First-principles data

r2SCAN molecular dynamics predicts that one impact of a neutral 5 eV H atom on fluorinated monoclinic HfO2(-111), with 18.3 F per nm² (incident along the normal, aimed at a point 0.1 Å from the highest Hf atom, on a line that passes 0.54 Å from F 1.8 Å above the top and 0.10 Å from Hf at the top, slab at 0 K, depths below the host's highest atom, negative above it) (remark: the total energy wasn't well conserved; one trajectory, not a mean) has a net potential-energy increase ΔEp after 0.3 fs of -0.01 eV, a net potential-energy increase ΔEp after 2.3 fs of 0.03 eV, a net potential-energy increase ΔEp after 4.4 fs of 0.38 eV, a net potential-energy increase ΔEp after 6.6 fs of 1.39 eV, a net potential-energy increase ΔEp after 8.4 fs of 2.81 eV and a net potential-energy increase ΔEp after 9.3 fs of 2.17 eV.

PBEsol ΔSCF on r2SCAN+rVV10 geometries predicts that a surface N atom (bonded to 3 Si; 2.7 Å below the surface's top heavy atom; one of 12 alike) of β-Si3N4(0001) with 6.0 F and 6.0 NH per nm² (remark: its lab check passed, but had no case like this) has an EB(N 1s) (E_vac = 0, calibrated to one experimental line) of 402.83 eV.